TASK run on rubidium potassium tin antimonide (RbK2SnSb3) (space group #8), (010) face, 8.6 Å thick finished: E_vac − E_VBM = 3.22 eV
DFT (PBEsol) run on In2ZrCl6 (space group C2/m), (001) surface, 5.7 Å film finished: E_vac − E_VBM = 6.64 eV
hybrid DFT (HSE06) run on Li2BrI(110) surface (space group #122), 8.6 Å thick finished: E_vac − E_VBM = 7.40 eV
hybrid DFT (HSE06) run on Zr3TiS8, neutral S vacancy (next to 1 Ti and 2 Zr) in a sheet, 36-atom cell (remark: doubtful) finished: E_vac − E_VBM = 6.26 eV